{"compound": "(100)-oriented BaCoSi surface", "space_group": "P4/nmm", "system": "3.9 Å thick film", "method": "r²SCAN", "workfunction [eV]": 3.48}
{"compound": "spinel magnesium orthogermanate", "system": "C_O, sublattice concentration 1/32", "method": "HSE06", "substitution energy E_sub [eV]": 7.98}
{"compound": "(110)-oriented Cd₂OTe surface", "space_group": "I4̄2d", "system": "8.2 Å thick film", "method": "N12-SX", "remark": "doubtful: this k-mesh is coarse for a metal", "electron affinity χ [eV]": 4.07}
{"compound": "Rb₂PdH₄", "space_group": "P4₂/mnm", "method": "PBEsol+DMFT", "largest long-lived d-shell local moment in the paramagnetic state [μ_B]": 0.024, "maximum instantaneous local moment of a d shell [μ_B]": 0.660}
{"compound": "Ba2SrCa", "space_group": "R3m", "system": "(11-20) surface, 6.2 Å film", "method": "r²SCAN", "workfunction [eV]": 2.47}
{"compound": "chromium monosilicide", "space_group": "P4/nmm", "method": "PBEsol+DMFT", "largest long-lived d-shell local moment in the paramagnetic state [μ_B]": 0.112, "maximum instantaneous local moment of a d shell [μ_B]": 1.882, "effective mass enhancement": 1.218}
{"compound": "15R-silicon carbide", "system": "Re_Si (site 4 of 5), sublattice concentration 1/35", "method": "PBEsol", "total spin magnetic moment of the cell [μ_B]": 1, "largest on-site spin moment [μ_B]": 0.461}
{"compound": "NaAcTe2", "space_group": "R-3m", "system": "(11-20) surface, 9.4 Å film", "method": "PBEsol", "calculated smallest direct gap [eV]": 1.676}
{"compound": "BaScO₃", "space_group": "Pm3̄m", "system": "In_Sc, sublattice concentration 1/8", "method": "r2SCAN+SOC", "mean density of states in a window of roughly ±0.4 eV centred on EF [states/eV per atom]": 0.951}
{"compound": "(112̄0)-oriented In₂CoNiSb₂ surface", "space_group": "R3m", "system": "8.7 Å thick film", "method": "HSE06", "workfunction [eV]": 4.57}
{"compound": "(110)-oriented Zr₃In₂Al surface", "space_group": "P4/mmm", "system": "6.5 Å thick film", "method": "HSE06", "calculated energy band gap [eV]": 0.00}
{"compound": "(112̄0)-oriented La₂AgIn₃ surface", "space_group": "P3m1", "system": "7.3 Å thick film", "method": "r2SCAN+SOC", "mean density of states in a window of roughly ±0.2 eV centred on EF [states/eV per atom]": 0.868}
{"compound": "magnesium orthosilicate", "space_group": "P3̄m1", "system": "As_Si, sublattice concentration 1/6", "method": "DD-PBE0", "remark": "doubtful", "calculated widest DOS gap near the Fermi level EF [eV]": 3.572, "measured": "undoped Mg2SiO4 (forsterite, Pnma): band gap 8.8 eV"}
{"compound": "R-phase BFO", "method": "r2SCAN+rVV10", "largest on-site spin moment [μ_B]": 3.874, "measured": "ordered moment 3.7 μB (perovskite, for Fe, neutron diffraction)"}
{"compound": "Co₂NiCu", "space_group": "P3m1", "system": "Ni_Cu⁰, 36 atoms per supercell", "method": "PBEsol", "mean density of states in a window of roughly ±0.4 eV centred on EF [states/eV per atom]": 0.915, "degree of spin polarisation around EF [%]": -53.39, "total spin magnetic moment of the cell [μ_B]": 33.97, "largest on-site spin moment [μ_B]": 1.678}
{"compound": "(100)-oriented K₂CdSnS₄ surface", "space_group": "I4̄", "system": "7.2 Å thick film", "method": "vdW-DF2", "calculated smallest direct gap [eV]": 1.785}
{"compound": "Cs₂Rb₂TeSSe₄", "space_group": "Cm", "method": "r²SCAN", "CBM effective mass [m0]": 0.52}
{"compound": "KTlTe₅", "space_group": "Cm", "system": "Teᵢ⁰, 28 atoms per supercell", "method": "TM", "remark": "doubtful", "mean density of states in a window of roughly ±0.4 eV centred on EF [states/eV per atom]": 0.242}
{"compound": "(001)-oriented Rh₄Ni surface", "space_group": "Immm", "system": "6.6 Å thick film", "method": "WC", "remark": "doubtful: it includes the strain energy of another functional's geometry", "surface energy [J/m2]": 2.78}
{"compound": "(110)-oriented NaCuC₂ surface", "space_group": "P4/mmm", "system": "10.5 Å thick film", "method": "PBEsol", "VBM depth below vacuum [eV]": 5.19}
{"compound": "PrSn₃", "system": "(111)-oriented film, t ≈ 8 Å, outermost Sn atoms replaced with In", "method": "PBEsol", "degree of spin polarisation around EF [%]": 62.24, "largest on-site spin moment [μ_B]": 2.182}
{"compound": "Pd₂Au₈InSn", "space_group": "P1̄", "method": "SCAN+rVV10", "remark": "doubtful: it includes the strain energy of another functional's geometry", "formation energy [eV per atom]": -0.15}
{"compound": "MgCdSSe", "space_group": "Cm", "system": "V_Mg⁰ (next to 1 S and 3 Se), 36 atoms per supercell", "method": "r²SCAN", "mean outward NN displacement Δr around the defect [Å]": -0.089, "displacement d_max of the most displaced host atom [Å]": 0.276}
{"compound": "PtFeO₂", "system": "(112̄0)-oriented film, thickness ≈ 8 Å, indices referred to the ordered cell", "method": "r²SCAN", "mean density of states in a window of roughly ±0.2 eV centred on EF [states/eV per atom]": 0.537, "degree of spin polarisation around EF [%]": 11.26, "largest on-site spin moment [μ_B]": 3.805}